DFT results

When a sheet of Cd2HgCl6 is calculated with PBE, the electron affinity is 4.91 eV.

When neutral antisite Se on the Sn sublattice (Se_{Sn}) in a sheet of SnSe₂ (supercell of 36 atoms) is calculated with PBE, the electron affinity is 5.27 eV.

We ran PBEsol on the (010) Ta₂WMoN₄ surface (Cm) (6.1 Å thin film) and found that its electron affinity is 3.75 eV.

We ran LDA on a two-dimensional crystal of In₃GaSe₃S (Cm) (1 monolayer) and found that its electron affinity is 4.80 eV.

We ran PBEsol on the (110) VNbO₄ surface (I4₁md) (4.7 Å thin film) and found that its electron affinity is 5.04 eV.

When a film, in (110) orientation, of AlAs (thickness ≈ 14 Å) is calculated with revTPSS, the electron affinity is 4.50 eV.

We ran PBE+D3(BJ) on the (0001) surface of beta-Si3N4 (P63/m) (7.3 Å film) and found that its electron affinity is 3.80 eV. When Si3N4 (amorphous) is measured, the electron affinity is 2.1 eV.

We ran PBE+D3(BJ) on a two-dimensional crystal of As₂Se₃ (P2₁/c) (1 monolayer) and found that its electron affinity is 3.81 eV.

When the (100) surface of TiSiO4 (Cmmm) (6.3 Å film) is calculated with PBEsol, the electron affinity is 4.77 eV.

We ran PBEsol on the (010) Ga₂GeSiO₇ surface (Cm) (8.2 Å thin film) and found that its electron affinity is 4.90 eV.

When a film, in (0001) orientation, of MgTiO₃ (thickness ≈ 9 Å, Sn substituted for the outermost Ti) is calculated with LAK, the electron affinity is 3.42 eV.

When the (11-20) ferroelectric LiNbO₃ surface (R3c) (7.6 Å thin film) is calculated with HSE06@PBE, the electron affinity is 3.63 eV. As measured, LiNbO3 (R3c) has an electron affinity of 1.5 eV.